According to PBEsol+D3, a two-dimensional crystal of AsSe2 (space group C2/m) (2-layer) has an ionization potential (IP) of 4.98 eV.
According to OFR2, AgSi2Bi3 (space group Cc) (remark: doubtful: it includes the strain energy of another functional's geometry) has a formation energy per atom of 0.35 eV per atom.
According to r2SCAN+SOC, Pd substituting for Pt in Ti2Pt3Cu3 (space group R32) (1 in 12) has a density of electronic states g(E) within roughly 0.4 eV on either side of the Fermi level of 0.392 states/eV per atom.
According to r2SCAN meta-GGA, Ni2Pd(10-10) surface (space group P-3m1) (9.0-Å-thick slab) has an E_surf of 1.79 J/m².